{"formula": "low-density amorphous structure of InGaZnO4 at 4.75 grams per cubic centimetre", "case": "O atom (of a hydroxyl; neighbours In at 2.18 Å (which has 5 O), In at 2.20 Å (6 O); H at 0.970 Å; 0.97 Å from the defect) at interstitial H (charge +1; as a hydroxyl; nearest metals In at 2.6 Å, In at 2.6 Å, Ga at 2.8 Å, Zn at 3.4 Å and In at 3.5 Å), 1 eV broadening, energy scale calibrated to ZnO's measured peak", "xc": "LAK with a full core hole on r2SCAN geometries", "remark": "not checked against measurements; a learned potential made the glass", "cross section at the 1st of 2 maxima in the O K-edge NEXAFS spectrum [Mb]": 1.64, "O K-edge XAS peak cross-section (peak 2 of 2) [Mb]": 0.86}